## TiCl4 adsorbate on a Si/Ti-terminated (131) slab of C54-type TiSi2 (bulk axes a < b < c)
r2SCAN+rVV10//rev-vdW-DF2 results
remark: the same calculation in rev-vdW-DF2 missed its lab check
adsorption energy E_ads (negative = bound): -3.49 eV
formation energy relative to Ti(s), HCl(g) and H2(g): -8.54 eV

## RuOF4_ads on ruthenium (0001)
optB88-vdW//rev-vdW-DF2 results
remark: the same calculation in rev-vdW-DF2 missed its lab check
adsorption energy E_ads (negative = bound): -4.69 eV
formation energy (reference phases: Ru(s), HF(g), H2O(g), H2(g)): -0.32 eV

## HI on α-cristobalite SiO2(101) with 2.4 trimethylsiloxy and 2.4 OH groups per nm², coverage 0.61 per nm², intact
r2SCAN+rVV10 results
remark: not checked against measurements; one of several forms of this termination
adsorption energy (negative if bound): -0.36 eV

## atomic H adsorbed on fluorinated monoclinic ZrO2(-111), with 18.0 F per nm², coverage 0.75 per nm²
RPBE-D3//r2SCAN+rVV10 results
remark: not checked against measurements; the surface is metastable, as it has a lower form; a bond of the surface opens
adsorption energy (negative if bound): -1.10 eV
adsorption energy using one-half the total energy of free H2 as the zero: 1.19 eV